At the DD-RSH-CAM level, GeS2 (P42/nmc) shows a calculated widest gap near the Fermi level of 2.767 eV and a calculated gap between filled and empty levels of 2.767 eV. As measured, GeS2 (phase not stated) has a band gap of 3.4 eV.
According to DFT-PBEsol, an indium-on-gallium substitution (In_Ga) (site 2 of 2) in Sc5Ga3 (C2/m) (on 1 of 12 sublattice sites) has a density of states within about 0.4 eV of the Fermi level of 1.000 states/eV per atom.